First-principles data

compound	system	theory	remark	molecular adsorption energy (negative if bound) [eV]
clean (0001) surface of ruthenium	(cyclopentadienyl)tris(dimethylamido)hafnium adsorbed on a full inhibitor layer of 1-hexyne (bound by BuCCH → C6H9* + ½ H2; 6.3 per nm²), 1.57 nm² surface unit cell	rev-vdW-DF2//r²SCAN+rVV10	not checked against measurements	-0.53
bare Cu(111)	trimethylamine adsorbed, 0.88 nm² cell	r²SCAN+rVV10	-	-1.04
a-TiO2 slab with 4.1 surface OH per nm²	MoCl5 adsorbed on a full inhibitor layer of 3-hexyne (bound by hexyne + H* → C6H11*; 2.7 per nm²), 1.46 nm² surface unit cell	rev-vdW-DF2//r²SCAN+rVV10	not checked against measurements; one patch of a glass that a learned potential made	-0.66
amorphous Si3N4 surface with 4.3 NH2 nm⁻² and 4.3 NH nm⁻²	tetrakis(tert-butoxo)hafnium adsorbed on a full inhibitor layer of acetic acid (bound by AcOH + NH2* → C2H3O2* + NH3; 4.3 per nm²), less one molecule per cell,, 1.16 nm² surface unit cell	optB88-vdW//r²SCAN+rVV10	not checked against measurements; crowded by its periodic images; one patch of a glass that a learned potential made; the slab has a lower form	-1.59
clean (110) surface of tungsten	AlCl3 adsorbed on a full inhibitor layer of (dimethylamino)trimethylsilane (bound by SiMe3(NMe2) → SiC5H14N* + ½ H2; 2.0 per nm²), 1.48 nm² surface unit cell	optB88-vdW//r²SCAN+rVV10	not checked against measurements	-1.53
methyl-functionalized amorphous SiO2 (model of SiOCH) with 2.8 Si-CH3/nm² and 1.4 OH/nm²	bis(ethylcyclopentadienyl)ruthenium adsorbed on a full inhibitor layer of butanoic acid (bound by nPrCOOH + OH* → C4H7O2* + H2O; 0.7 per nm²), 1.45 nm² surface unit cell	HSE06-D3(BJ)//r²SCAN+rVV10	not checked against measurements; one patch of a glass that a learned potential made; the slab may have a lower form	-0.77
clean (100) surface of TiN	WOCl4 adsorbed, 1.16 nm² surface unit cell	r²SCAN+rVV10	not checked against measurements	-5.09
amorphous Al2O3 with 7.2 OH per nm²	Mo(CO)6 adsorbed on a full inhibitor layer of CF3COOH (bound by CF3COOH + OH* → C2O2F3* + H2O; 3.6 per nm²), 1.11 nm² cell	rev-vdW-DF2//r²SCAN+rVV10	not checked against measurements; one patch of a glass that a learned potential made; the slab has a lower form	-0.46
a-Ta2O5 slab with 4.7 surface OH per nm²	H2O adsorbed on a full inhibitor layer of acetylacetone (enol) (bound by Hacac + OH* → C5H7O2* + H2O; 3.1 per nm²), 1.27 nm² surface unit cell	r²SCAN+rVV10	this method missed its lab check on layers' densities and losses; one patch of a glass that a learned potential made; the slab has a lower form	-0.56
a-HfO2 slab with 6.7 surface OH per nm²	tetrakis(dimethylamido)hafnium adsorbed on a full inhibitor layer of 1,2,4-triazole (bound by triazole + OH* → C2H2N3* + H2O; 4.2 per nm²), less one molecule per cell,, 1.19 nm² surface unit cell	rev-vdW-DF2//r²SCAN+rVV10	not checked against measurements; one patch of a glass that a learned potential made	-1.02
clean (110) surface of molybdenum	Mo(C6H6)2 adsorbed on a full inhibitor layer of acetylacetone (enol) (bound by Hacac → C5H7O2* + ½ H2; 3.3 per nm²), less one molecule per cell,, 1.54 nm² surface unit cell	rev-vdW-DF2//r²SCAN+rVV10	not checked against measurements; a structure isn't fully relaxed	-0.69